We ran r²SCAN + spin-orbit coupling on Mn4FeCo3 (Immm) and found that its magnetocrystalline anisotropy coefficient is 0.48 MJ/m³ and its anisotropy energy E_ani is 0.036 meV per magnetic atom. When rhombohedral Ni3S2 (10-11) deposited on monoclinic B4C (010) is calculated with r²SCAN+rVV10, the interface dipole Δ is -0.33 eV. We ran DFT-r2SCAN on Ni2W(CN)8 (I4/mcm) (absolute temperature 300 K) and found that its phonon thermal conductivity is 4.5 W/m-K, its lattice thermal conductivity without isotope scattering is 4.5 W/m-K, its lattice thermal conductivity including grain-boundary scattering (100 nm grains) is 3.1 W/m-K, its phonon thermal diffusivity is 3.2 mm²/s and its heat-capacity-weighted anharmonic linewidth-to-frequency ratio in percent is 0.92. When PtCrHfO6 (P42nm) is calculated with r²SCAN + spin-orbit coupling, the orbital moment of Pt for a-axis magnetisation is 0.003 Bohr magnetons. When AgAuTeSe3 (P2_1/m) is calculated with r²SCAN + spin-orbit coupling (remark: The undoped crystal's own electrons and holes change the coefficient by 10 μV/K or more up to 10¹⁹ per cm³ at 300 K, up to 10²⁰ at 600 K and up to 10²⁰ at 900 K, and the second set's often at heavier doping and lower temperature too. Those values hang on the overlap, and on giving electrons and holes the same relaxation time. r2SCAN can close a real gap. HSE06 gives these bands a gap of 0.28 eV), the Seebeck coeff. (intrinsic, 2nd most conductive direction, 900 K) is 65 uV/K. When electron carriers in monazite-type ThSiO4 is calculated with HSE06 + spin-orbit coupling (remark: The electrons are so heavy that they may hop rather than move in bands, which the calculation assumes), the S (900 K, doping 1e+18 cm⁻³) is -853 uV/K, the S (900 K, doping 1e+19 cm⁻³) is -655 uV/K, the S (900 K, doping 1e+20 cm⁻³) is -456 uV/K and the S (900 K, doping 1e+21 cm⁻³) is -258 uV/K. We ran HSE06 + spin-orbit coupling on holes in CdGa4As4S (R3m) and found that its maximum power factor per unit relaxation time (PF/τ) for Seebeck magnitudes ≥ 100 μV/K at 900 K is 24 ×10¹⁰ W/(m K² s). When O-site Cl in NaBS2O8 (P2/c) (4g (0.16, 0.15, 0.99)) is calculated with r²SCAN with HSE06 band edges (remark: further charges may be stable), the ZPL (e⁻ capture at q = +1) is 4.44 eV, the lattice reorganization energy λ (e⁻ capture, initial q = +1) is 2.97 eV, the mean energy of the phonons coupled to electron capture by a center of charge +1 is 64 meV, the lower-bound estimate of the Huang–Rhys parameter S for electron trapping in charge state +1 is 46.3, the classical electron capture barrier ΔEb (initial charge +1) is 0.18 eV and the emission peak energy for radiative electron capture in charge state +1 is 1.47 eV. We ran r²SCAN + spin-orbit coupling on VFeCoNi (Pmmm) and found that its orbital moment of Fe for a-axis magnetisation is 0.046 Bohr magnetons and its m_orb(Fe) for M ∥ b is 0.048 Bohr magnetons. We ran DFT-HSE06 on In-site Mo in amorphous InGaZnO4 (averaged over sites) (remark: this method failed its lab check; a learned potential made the glass) and found that its effective correlation energy U_eff at q = +2 is 0.69 eV and its effective correlation energy U_eff at q = +1 is 0.70 eV. We ran r²SCAN with HSE06 band edges on Cu-site Mn in BaCuSF (P4/nmm) (at the allowed chemical potentials that minimize its formation energy) and found that its formation energy for EF in the middle of the band gap is 1.08 eV. When holes in β-K2Te2 is calculated with HSE06 + spin-orbit coupling, the maximum PF/τ at 600 K is 8.1 ×10¹⁰ W/(m K² s) and the maximum PF/τ at 900 K is 13 ×10¹⁰ W/(m K² s).